At the r2SCAN+rVV10 with HSE06 band edges level, an IrO2(101) (P42/mnm)/CaAgAs(10-10) (P-62m) Schottky contact (remark: this method failed a lab check: a barrier's change between two metals on one substrate) shows a φBn of 0.16 eV and a φBp of -0.10 eV.